{"formula": "Mg2NaCsSb2", "sg": "No. 99", "case": "substitutional tin impurity at the antimony site (site 2 of 2), 1 in 8", "xc": "optB86b-vdW", "remark": "doubtful", "total magnetic moment per cell [Bohr magnetons]": 0.308, "maximum local spin moment [Bohr magnetons]": 0.092}
{"formula": "MnFe2Ni", "sg": "P3m1", "case": "neutral Ni-on-Fe antisite (next to 9 Fe and 3 Mn), 36-atom cell", "xc": "r²SCAN", "total magnetic moment per cell [Bohr magnetons]": 88.94, "maximum local spin moment [Bohr magnetons]": 3.655}
{"formula": "CuLi5O4", "sg": "No. 12", "case": "neutral missing copper atom, 40-atom cell", "xc": "r2SCAN+rVV10", "total magnetic moment per cell [Bohr magnetons]": 3, "maximum local spin moment [Bohr magnetons]": 0.628}
{"formula": "Ca3SbBr3", "sg": "No. 221", "case": "neutral bromine antisite on the antimony site, 28-atom cell", "xc": "PBEsol", "total magnetic moment per cell [Bohr magnetons]": 0.005, "maximum local spin moment [Bohr magnetons]": 0.000}
{"formula": "V2ZnO6", "sg": "No. 38", "case": "neutral missing oxygen atom (2-fold site), 36-atom cell", "xc": "r²SCAN", "total magnetic moment per cell [Bohr magnetons]": 2, "maximum local spin moment [Bohr magnetons]": 0.742}
{"formula": "NaH2S2O4", "sg": "No. 5", "case": "substitutional arsenic impurity at the sulfur site (2-fold site), 1 in 8", "xc": "r²SCAN", "total magnetic moment per cell [Bohr magnetons]": 1, "maximum local spin moment [Bohr magnetons]": 0.379}
{"formula": "SnZnMnSe4", "sg": "No. 74", "case": "substitutional aluminum impurity at the zinc site, 1 in 4", "xc": "HSE06", "total magnetic moment per cell [Bohr magnetons]": 19.51, "maximum local spin moment [Bohr magnetons]": 4.558}
{"formula": "rocksalt CdSe", "case": "substitutional erbium impurity at the cadmium site, 1 in 16", "xc": "HSE03", "total magnetic moment per cell [Bohr magnetons]": 2.75, "maximum local spin moment [Bohr magnetons]": 2.708}
{"formula": "TaGaBa4O8", "sg": "No. 65", "case": "substitutional rubidium impurity at the barium site (site 1 of 2), 25% Rb", "xc": "r2SCAN+D3(BJ)-ATM", "total magnetic moment per cell [Bohr magnetons]": 1, "maximum local spin moment [Bohr magnetons]": 0.508}
{"formula": "Al3InP2As2", "sg": "No. 160", "case": "substitutional silicon impurity at the phosphorus site (next to 1 Al and 3 In), 1 in 8", "xc": "PBEsol", "remark": "doubtful: the moment doesn't fit the electron count, so bands are partly filled on this k-mesh", "total magnetic moment per cell [Bohr magnetons]": 0.556, "maximum local spin moment [Bohr magnetons]": 0.113}
{"formula": "HgBeS2", "sg": "No. 122", "case": "substitutional silver impurity at the beryllium site, 1 in 8", "xc": "WC", "remark": "doubtful", "total magnetic moment per cell [Bohr magnetons]": 0.245, "maximum local spin moment [Bohr magnetons]": 0.044}
{"formula": "hexagonal InYO3", "sg": "No. 185", "case": "substitutional gadolinium impurity at the yttrium site (site 2 of 2), 1 in 6", "xc": "TASK", "total magnetic moment per cell [Bohr magnetons]": 7, "maximum local spin moment [Bohr magnetons]": 6.745}
{"formula": "La2PbCl2", "sg": "P-3m1", "case": "neutral Cl vacancy, 30-atom cell", "xc": "LDA", "remark": "doubtful", "total magnetic moment per cell [Bohr magnetons]": 0.107, "maximum local spin moment [Bohr magnetons]": 0.005}
{"formula": "AuSr4N2I", "sg": "No. 166", "case": "substitutional tellurium impurity at the iodine site, 1 in 4", "xc": "r2SCAN+D4", "remark": "doubtful", "total magnetic moment per cell [Bohr magnetons]": 0.987, "maximum local spin moment [Bohr magnetons]": 0.295}
{"formula": "CuPN2", "sg": "I-42d", "case": "Se substituting for N, 1 in 20", "xc": "PBEsol+U", "total magnetic moment per cell [Bohr magnetons]": 0.996, "maximum local spin moment [Bohr magnetons]": 0.176}
{"formula": "W2CuCaO8", "sg": "No. 2", "case": "neutral copper antisite on the tungsten site, 36-atom cell", "xc": "PBEsol", "total magnetic moment per cell [Bohr magnetons]": 2, "maximum local spin moment [Bohr magnetons]": 0.553}
{"formula": "AlGa3As2Sb2", "sg": "No. 35", "case": "neutral aluminum antisite on the arsenic site, 32-atom cell", "xc": "r²SCAN", "remark": "doubtful", "total magnetic moment per cell [Bohr magnetons]": 0.296, "maximum local spin moment [Bohr magnetons]": 0.043}
{"formula": "MoMn2Ga", "sg": "P4/mmm", "case": "W substituting for Mo, 25% W", "xc": "optB88-vdW", "remark": "doubtful", "total magnetic moment per cell [Bohr magnetons]": 2.049}
{"formula": "Ni4CaO8", "sg": "No. 166", "case": "substitutional silver impurity at the nickel site (site 1 of 2), 1 in 8", "xc": "HSE06", "total magnetic moment per cell [Bohr magnetons]": 3, "maximum local spin moment [Bohr magnetons]": 1.732}
{"formula": "H2MnAsO5", "sg": "No. 15", "case": "neutral missing arsenic atom, 36-atom cell", "xc": "r2SCAN+rVV10", "remark": "not the ground state", "total magnetic moment per cell [Bohr magnetons]": 11, "maximum local spin moment [Bohr magnetons]": 2.745}
{"formula": "MnVCa2O7", "sg": "No. 8", "case": "neutral missing oxygen atom (site 5 of 5), 33-atom cell", "xc": "PBEsol+U", "total magnetic moment per cell [Bohr magnetons]": 8, "maximum local spin moment [Bohr magnetons]": 2.852}
{"formula": "MnScO3", "sg": "No. 14", "case": "substitutional nitrogen impurity at the oxygen site (site 1 of 3), 1 in 24", "xc": "r2SCAN+rVV10", "remark": "not the ground state", "total magnetic moment per cell [Bohr magnetons]": 31, "maximum local spin moment [Bohr magnetons]": 3.445}
{"formula": "BaBF5", "sg": "Pmn21", "case": "Si substituting for B, 1 in 4", "xc": "LDA", "total magnetic moment per cell [Bohr magnetons]": 1, "maximum local spin moment [Bohr magnetons]": 0.277}
{"formula": "TiSc2SrO6", "sg": "No. 31", "case": "substitutional potassium impurity at the strontium site, 1 in 4", "xc": "r²SCAN", "total magnetic moment per cell [Bohr magnetons]": 1, "maximum local spin moment [Bohr magnetons]": 0.645}